## 3C-SiC (space group F-43m), N on C's site next to a vacancy of C, 3C polytype, charge 0, spin 1/2, about Cs symmetry, nucleus: C with 4 Si at 1.87 to 2.02 Å, 3.43 Å from the atom with the most spin, mean of 2 alike
r2SCAN on HSE06 geometries results
remark: in a test radical the isotropic part was over 25% off the all-electron value
isotropic ¹³C hyperfine coupling a: 45.3 MHz
axial ¹³C hyperfine coupling b (A∥ = a + 2b): 4.81 MHz

## diamond (C), interstitial C, charge -1, spin 1/2, about C2v symmetry, nucleus: C with 4 C at 1.50 to 1.55 Å, 3.53 Å from the atom with the most spin, mean of 4 alike
HSE06 results
isotropic ¹³C hyperfine coupling a: 12.0 MHz
axial ¹³C hyperfine coupling b (A∥ = a + 2b): 1.23 MHz
net spin on the atom (in its Voronoi cell): 0.009 electrons
net s spin on the atom (in its PAW sphere): 0.002 electrons
net p spin on the atom (in its PAW sphere): 0.004 electrons